Computed values

## freestanding Hf0.5Zr0.5O2 membrane with (101) faces and 5 cation layers, derived from the tetragonal P42/nmc polymorph, indexed on a 3.6 × 3.6 × 5.2 Å cell, Hf and Zr in alternate planes, with 4 × (O added as a peroxide) on each face per 45 Å² cell
r2SCAN+rVV10 results
remark: not checked against measurements; it may have no barrier to the lower form; only metastable
surface stress along the cell's 7.16 Å edge (positive if tensile): -2.77 N/m
surface stress perpendicular to the cell's 7.16 Å edge (positive if tensile): 0.17 N/m
magnitude of the shear surface stress along the cell's 7.16 Å edge: 0.18 N/m